formula  space group  system  functional  remark  result
K2MgBr4  I4/mmm  -  r2SCAN+rVV10  -  volume per atom 32 Å³/atom
CaBiZnVO6(2 0 -1) surface  P21/m  -  r2SCAN  -  surface energy 0.6 J/m^2
CrRhO3(0001) surface  R-3  -  r2SCAN+U  -  surface energy 1.7 J/m^2
Mg24OsMo7N32  Cm  -  r2SCANh  -  volume per atom 13 Å³/atom
Ca3PdAu2Sn3  P-62m  -  r2SCAN+rVV10  -  volume per atom 23 Å³/atom
AcP  Fm-3m  -  r2SCAN+rVV10  -  E_form -1.7 eV per atom
Cu14MgO16(0 1 0) surface  P-1  -  r2SCAN+U+rVV10  -  surface energy 1.2 J/m^2
HgSnAs2  P-4m2  -  r2SCAN+rVV10  -  shear modulus of elasticity 22 GPa; tensile modulus 60 GPa
La2AlRhO6  P21/c  -  r2SCAN  -  shear modulus of elasticity 80.9 GPa; tensile modulus 213 GPa
Ge5S6(3 3 1) surface  F-43m  -  r2SCAN  may be polar  surface energy 0.5 J/m^2
Li3Ba3YSc2O9  C2221  -  r2SCAN+rVV10  -  bulk modulus K 113 GPa
K2MgAu9(0 1 0) surface  Pmmm  -  RPBE  -  RPBE molecular adsorption energy of O2 -0.63 eV
Co6Ta2Mo2O17  R32  -  r2SCAN+U+rVV10  -  mass density 5.98 g/cm3; E_hull (compound itself excluded from the hull) 51 meV/atom
PdAu3Re4N8  P63/mmc  -  PBEsol  -  magnetization M 0.0 μB/atom
Hf4C3Sb2  P-3m1  no spin  r2SCAN  -  E_form -0.9 eV per atom
Cu6As(12-30) surface  P63/m  -  r2SCAN  -  work function φ 4.7 eV
Li3InSe2Cl2  P-4m2  (114) surface  r2SCAN+rVV10  -  E_vac − E_VBM 6.1 eV
MgZn2In4Al3SnSbN12  P1  -  r2SCAN  -  volume per atom 13 Å³/atom
Pd3Al4Ge  R-3m  -  r2SCAN  -  E_form -0.6 eV per atom
CaY2O4  Fd-3m  -  r2SCAN  -  E_form -3.6 eV per atom
TlTi2CO2  P63/mmc  (0001) surface  r2SCAN  -  surface energy 0.1 J/m^2
EuRhAsF  P4/nmm  -  r2SCAN  -  maximum local moment m_max 6.63 μ_B; Js 0.00 T; magnitude of the spin polarisation of the Fermi-level density of states 0.00 %; E(lowest non-FM order) − E(FM) -13.3 meV per magnetic atom
Gd3LuMgSi3O13  P63  -  HSE06  the magnetic order is undecided  maximum local moment m_max 6.85 μ_B; Js 0.32 T; E(lowest non-FM order) − E(FM) 0.0 meV per magnetic atom
Ba5BiO7  C2/m  neutral Ba vacancy defect  r2SCAN+rVV10  -  vacancy-induced Δμ_tot 0.72 μ_B